scalar-relativistic r2SCAN gives the C–Mn pair (neutral atoms, isolated) (lowest-lying electronic state obtained) an energy gap between the two lowest electronic configurations found at 0.4 Å of 0.98 eV, an energy gap between the two lowest electronic configurations found at 0.45 Å of 0.99 eV, an energy gap between the two lowest electronic configurations found at 0.7 Å of 0.41 eV, an energy gap between the two lowest electronic configurations found at 0.8 Å of 0.44 eV, an energy gap between the two lowest electronic configurations found at 0.9 Å of 0.20 eV and an energy gap between the two lowest electronic configurations found at 1 Å of 0.60 eV. scalar-relativistic r2SCAN gives the K–Fe pair (neutral atoms, isolated) (lowest-lying electronic state obtained) an energy gap between the two lowest electronic configurations found at 2.4 Å of 0.10 eV. scalar-relativistic r2SCAN predicts that the Se–La pair (neutral atoms, isolated) (lowest-lying electronic state obtained) has an energy gap between the two lowest electronic configurations found at 0.9 Å of 0.84 eV, an energy gap between the two lowest electronic configurations found at 1 Å of 0.42 eV, an energy gap between the two lowest electronic configurations found at 1.1 Å of 0.04 eV, an energy gap between the two lowest electronic configurations found at 1.2 Å of 0.48 eV, an energy gap between the two lowest electronic configurations found at 1.3 Å of 0.94 eV and an energy gap between the two lowest electronic configurations found at 1.4 Å of 0.19 eV. scalar-relativistic r2SCAN predicts that the O–As pair (neutral atoms, isolated) (lowest-lying electronic state obtained) has an energy gap between the two lowest electronic configurations found at 0.15 Å of 0.58 eV, an energy gap between the two lowest electronic configurations found at 0.2 Å of 0.16 eV, an energy gap between the two lowest electronic configurations found at 0.25 Å of 0.02 eV, an energy gap between the two lowest electronic configurations found at 0.3 Å of 0.40 eV, an energy gap between the two lowest electronic configurations found at 0.35 Å of 0.52 eV and an energy gap between the two lowest electronic configurations found at 0.4 Å of 0.75 eV.